r²SCAN predicts that a cadmium atom occupying an indium lattice site (site 2 of 4) in monoclinic In4AlPSb4 [Cm] (1 of 12 replaced) (remark: doubtful) has an energy of substitution of 0.53 eV.
GGA-PBEsol predicts that a neutral Pt-on-Cu antisite in NbPt5Cu2 [C2/m] (32-atom cell, from the pure elements) (remark: doubtful: it relaxed to a cell whose proportions differ from the given one's by over 8%) has a formation energy E_f of 0.50 eV.